Calculated properties

an isolated H2S molecule on a freestanding monolayer of hexagonal BN with a four-atom nanopore (one nitrogen atom and its three neighbors missing) whose 6 rim atoms are replaced by oxygen (in the physisorbed state) was studied in HSE06-D3(BJ) on r2SCAN+rVV10 geometries, where its calculated gap between the filled and empty levels at Γ (in a periodic sheet of 68 atoms) equals 5.33 eV.